r2SCAN predicts that AuTl in P6_3/mmc has a formation energy per atom of 0.02 eV/atom.
r2SCAN+U predicts that MgFeO2 in I4_1/amd has a cell volume per atom of 9.9 A^3/atom.
r2SCAN gives Cs2ThF6 in P-3m1 a cell volume per atom of 21.5 A^3/atom.
r2SCAN gives Gd4Mg2Ni2Ag in Cmmm a FM stabilisation energy against the most favourable competing order of 0.0 meV per magnetic atom.
r2SCAN predicts that Li2Lu4O7 in C2/c has a volumetric mass density of 8.34 g/cc, an energy relative to the most stable decomposition products of 15 meV/atom and an atomisation energy per atom of 6.53 eV/atom.
HSEsol predicts that Li3PSe4 in I-42m has a formation energy per atom of -0.87 eV/atom.
r2SCAN gives LiAlH4 in I-4 a volumetric mass density of 0.68 g/cc, an energy relative to the most stable decomposition products of 49 meV/atom and an atomisation energy per atom of 2.60 eV/atom. In experiments on LiAlH4 (P21/c), the density is 0.92 g/cm³ and the cohesive energy is 1472.7 kJ/mol (298.15 K, atomisation enthalpy at 298 K).
r2SCAN, harmonic gives Li4BaTe3 in P4/mmm (element: Ba) a single-axis r.m.s. atomic displacement √⟨u²⟩ of Ba at T = 298 K (r2SCAN meta-GGA) of 0.147 Å.
r2SCAN+U gives Mn(BF4)F in Cmc2_1 a formation energy per atom of -3.01 eV/atom.
HSEsol gives ordered Ba0.5Ca0.5I2 in P2_12_12_1 a net magnetic moment μ of 0.00 μB/atom.
r2SCAN gives RhIrO4 in P2/c a formation energy per atom of -0.90 eV/atom.
HSEsol gives Sr2ZnWO6 in I4/m a theoretical minimum direct band gap of 4.83 eV, a volumetric mass density of 7.11 g/cc and an energy relative to the most stable decomposition products of -12 meV/atom.